| Compound | System | Functional | Computed largest energy gap near the Fermi level [eV] | Computed energy separation between the highest filled and lowest empty states [eV] |
|---|---|---|---|---|
| GeSb2S2Te2 | atomically thin sheet | PBE+D3(BJ) | 0.228 | 0.228 |
| monoclinic indium orthotantalate | - | HSE06@PBE | 5.284 | 5.284 |